DFT results

Ca7CdGe16O40 [P1] | HSE06 | calculated band-gap energy 4.46 eV
CaGdMg2 [Fm-3m] | r2SCAN+rVV10 | calculated band-gap energy 0.00 eV